Simulation summary

r2SCAN+D4 gives Pt3Se4 in R-3m a volumetric mass density of 10.63 g/cm3, an energy above the convex hull of competing phases of 26 meV/atom and a D(EF) of 0.31 per eV per atom.
r2SCAN predicts that SrBeAl(BO3)2F in R3 has a volumetric mass density of 2.77 g/cm3, an energy above the convex hull of competing phases of 77 meV/atom and an E_coh of 6.35 eV/atom.
r2SCAN predicts that Pd5CuHg3 in I4mm has a volumetric mass density of 13.54 g/cm3, an E_coh of 2.98 eV/atom and a D(EF) of 0.408 per eV per atom.
PBEsol predicts that CuAgP4 in P21/c has a volumetric mass density of 4.85 g/cm3 and an energy above the convex hull of competing phases of 16 meV/atom.
r2SCAN gives Cd3ZnSe4 in P-43m a volumetric mass density of 5.49 g/cm3, an energy above the convex hull of competing phases of 9 meV/atom and an E_coh of 2.63 eV/atom.
PBEsol predicts that In2Pb in P-3m1 has a volumetric mass density of 8.86 g/cm3, an energy above the convex hull of competing phases of 16 meV/atom and a D(EF) of 0.52 per eV per atom.
r2SCAN gives CuPt-ordered GaAs0.5P0.5 a volumetric mass density of 4.74 g/cm3, an energy above the convex hull of competing phases of 10 meV/atom and an E_coh of 3.46 eV/atom.
r2SCAN+rVV10 predicts that K3V5O14 in P-1 has a volumetric mass density of 3.16 g/cm3, an energy above the convex hull of competing phases of 24 meV/atom and an E_coh of 5.61 eV/atom.
r2SCAN predicts that IrPt2 in P63/mmc has a volumetric mass density of 21.58 g/cm3, an energy above the convex hull of competing phases of 93 meV/atom, an E_coh of 6.07 eV/atom and a D(EF) of 1.53 per eV per atom.
r2SCAN gives Na2MgSn in P63/mmc a volumetric mass density of 2.85 g/cm3, an energy above the convex hull of competing phases of -39 meV/atom and an E_coh of 2.07 eV/atom.
r2SCAN predicts that monoclinic WO2 in P21/c has a volumetric mass density of 10.77 g/cm3, an energy above the convex hull of competing phases of 7 meV/atom, an E_coh of 6.64 eV/atom and a D(EF) of 0.13 per eV per atom. When it is measured, the density is 10.8 g/cm³ and the cohesive energy is 6.71 eV per atom (heats of formation).
r2SCAN gives Tc7Ir in P-6m2 a volumetric mass density of 12.87 g/cm3, an energy above the convex hull of competing phases of 5 meV/atom, an E_coh of 6.49 eV/atom and a D(EF) of 0.86 per eV per atom.
revTPSS gives RbK4Ba in P-3m1 a volumetric mass density of 1.40 g/cm3 and a D(EF) of 1.01 per eV per atom.
LDA gives NaLiBaGa2O2N2 in P2/m a volumetric mass density of 5.42 g/cm3 and an energy above the convex hull of competing phases of 26 meV/atom.
r2SCAN gives ordered Mg0.5Zn0.5O in I41/amd a volumetric mass density of 5.31 g/cm3, an energy above the convex hull of competing phases of 46 meV/atom and an E_coh of 4.47 eV/atom.
r2SCAN gives HfTiB2 in Pmc21 a volumetric mass density of 8.72 g/cm3, an energy above the convex hull of competing phases of 28 meV/atom, an E_coh of 6.68 eV/atom and a D(EF) of 0.44 per eV per atom.